Crystal & Space group & Method & Width of the hyperbolic region [eV] & Mean interband ε″ (800–2500 nm) \\
\hline
Sr4Ru3O10 & Cmce & r²SCAN & 0.19 & 6.0 \\
Mg8Cu & I4/mmm & r²SCAN & 0.00 & 62 \\
LaMgRhSn2 & P4/nmm & r²SCAN & 0.00 & 19 \\
Mg4In5Ga & P4/mmm & r²SCAN & 0.00 & 57 \\
Nb5WMo6 & Immm & r²SCAN & 0.00 & 32 \\
Ni2AuGa & P4/mmm & r²SCAN & 0.00 & 58 \\
Mg5Pd2Sn2 & Cmce & r²SCAN & 0.00 & 55 \\
Sc11Ni4Al9 & Cmmm & r²SCAN & 0.00 & 34 \\